Simulation summary

r2SCAN meta-GGA run on Sc2SbI2 (P-3m1), (0001) surface finished: surface energy = 0.03 J/m2
r2SCAN meta-GGA run on Tl3InSb2Te2Se4 (P3m1, no. 156), (01-14) surface finished: surface energy = 0.20 J/m2
r2SCAN meta-GGA run on BiSbS3 (R3m), (0001) surface finished: surface energy = 0.03 J/m2
r2SCAN+rVV10 run on BaGeF6 (R-3m), (11-20) surface finished: surface energy = 0.42 J/m2
DFT-LDA run on Au2Be (I4/mmm, no. 139), (103) surface finished: surface energy = 1.35 J/m2
r2SCAN meta-GGA run on Li2Ga3N3H2 (R3m, no. 160), (11-20) surface finished: surface energy = 1.39 J/m2
r2SCAN+rVV10 run on Cs4HgCdSn2 (P-1, no. 2), (1-10) surface finished: surface energy = 0.26 J/m2
r2SCAN meta-GGA run on TlAuGeTe3 (Cmcm, no. 63), (021) surface (remark: perhaps lowered by a distortion) finished: surface energy = 0.22 J/m2
r2SCAN+rVV10 run on YScO3 (R-3, no. 148), (01-12) surface finished: surface energy = 1.41 J/m2
r2SCAN meta-GGA run on TlBi (P21/m, no. 11), (011) surface (remark: perhaps lowered by a distortion) finished: surface energy = 0.24 J/m2
r2SCAN meta-GGA run on DyTaB4 (P6/mmm, no. 191), (11-24) surface finished: surface energy = 2.66 J/m2
r2SCAN meta-GGA run on CdZnSb4 (P212121), (001) surface finished: surface energy = 0.29 J/m2
r2SCAN+rVV10 run on AcZnIn (P63mc), (10-12) surface finished: surface energy = 1.00 J/m2
r2SCAN meta-GGA run on Mg6NiO8 (Fm-3m, no. 225), (210) surface, no spin (remark: may be polar) finished: surface energy = 1.92 J/m2
r2SCAN meta-GGA run on FeSb2 (Pnnm, no. 58), (101) surface finished: surface energy = 0.75 J/m2
r2SCAN meta-GGA run on BeGa2O4 (I-4, no. 82), (110) surface finished: surface energy = 1.01 J/m2